Computed values

[DFT-PBEsol] F9GaSc2 (P-3m1, no. 164): direction-averaged optical dielectric constant = 2.221, direction-averaged n(0) = 1.490, birefringence (ne − no) = 0.001
[TM] HfPd2Te6 (P-3m1), Pt substituting for Pd, 1 in 8: density of states N(E) averaged over approximately EF ± 0.4 eV = 0.476 states/eV per atom
[MACE-MPA-0 (machine-learned potential)] CaCu2P2 (P4/nmm, no. 129), (100) facet, film thickness 6.0 Å: surface energy γ = 0.76 J m-2
[r²SCAN+SOC] Al4Au3Ca2In (P-4m2, no. 115), neutral In_{Au} (5-fold site), 30 atoms per supercell: density of states N(E) averaged over approximately EF ± 0.4 eV = 0.378 states/eV per atom
[DFT (r2SCAN)] SnGe4SiN8 (F-43m): a-axis length = 8.296 Å
[PET-OMat-S (machine-learned potential)] Au2CoZn5 (I4/mmm, no. 139): elastic constant C44 = 48.40 GPa, VRH Poisson's ratio = 0.369, aggregate compressional wave velocity VP = 3.736 km/s, polycrystalline shear wave velocity = 1.703 km/s, elastic Debye temperature θD = 233.1 K
[r²SCAN+rVV10] Fe2O9SnSr3 (P-3, no. 147), neutral V_{O} (next to 2 Fe), 45 atoms per supercell, pure elements as reference (remark: doubtful: it includes the strain energy of another functional's geometry): E_form = 1.20 eV
[hybrid DFT (HSE06)] Ga5N3SSe2 (Pmm2, no. 25) (remark: doubtful: it includes the strain energy of another functional's geometry): energy of mixing ΔE_mix (reference states: Ga5N3Se3 and Ga5N3S3, both in space group Pmm2) = 14.54 meV per atom
[B3LYP] Mo4S2Se5Te (P3m1, no. 156), neutral S_{Se} (site 2 of 5), 36 atoms per supercell: calculated largest gap near EF = 0.849 eV, calculated E_LUMO − E_HOMO = 0.849 eV
[HSE06+D3(BJ)] silicon disulfide (P2_1/c, no. 14), Pt_{Si}, 1 out of 12 (remark: doubtful): calculated largest gap near EF = 1.689 eV
[hybrid DFT (HSE06)] silver hexafluorotantalate (P4_2/mcm, no. 132), Br_{F} (site 1 of 2), 1 out of 24 (remark: doubtful: it includes the strain energy of another functional's geometry): substitution energy = 2.85 eV
[DFT-PBEsol] BiO2Y2 (I4/mmm, no. 139): density of states N(E) averaged over approximately EF ± 0.4 eV = 0.124 states/eV per atom
[hybrid DFT (HSE06)] Mo2Nb2Si10Ta (Fmmm, no. 69), neutral V_{Si} (next to 2 Mo, 5 Si and 3 Ta), 45 atoms per supercell, pure elements as reference (remark: doubtful: it includes the strain energy of another functional's geometry): E_form = 3.48 eV
[hybrid DFT (HSE06)] Fe2Ir3Zn (P4/mmm, no. 123), (101) facet, film thickness 7.8 Å: density of states N(E) averaged over approximately EF ± 0.2 eV = 0.507 states/eV per atom, spin polarisation near the Fermi level = -14.84 %, largest local magnetic moment (spin contribution) = 3.447 Bohr magnetons
[DFT-PBEsol] La2Al2Ge (Cmcm), neutral Al vacancy (next to 1 Al and 2 Ge), 30-atom cell, from the pure elements: E_form = 1.72 eV
[DFT-PBEsol] MgMn4O8 (C2, no. 5), N_{O} (site 4 of 4), 1 out of 16: a-axis length = 9.523 Å, b-axis lattice constant = 5.508 Å, c = 6.307 Å, ⟨dNN⟩ (dopant site, 4-fold coordination) = 1.957 Å, lattice volume change on a per-atom basis = -0.731 %